DFT results

| crystal | space group | functional | mass density [g/cm^3] | energy relative to competing phases [meV per atom] | DOS at E$_F$ [per eV per atom] |
|---|---|---|---|---|---|
| triclinic CuMo$_4$O$_{12}$ | P$\bar{1}$ | r²SCAN+U | 4.39 | 37 | 0.08 |